Computed values

the (30-32)[1-210] symmetric tilt grain boundary in hcp Hf by r2SCAN meta-GGA => shortest Hf-Hf contact 2.84 Å